{"formula": "ordered ZnSe0.25S0.75", "sg": "No. 215", "case": "Mo(Zn) center, alloy with an ordered atomic arrangement", "xc": "DFT-r2SCAN", "remark": "the spin is unsure", "m_loc(Mo), q = 0, PAW-sphere projection [μB]": 3.01, "m_loc(Mo), q = -1, PAW-sphere projection [μB]": 3.55}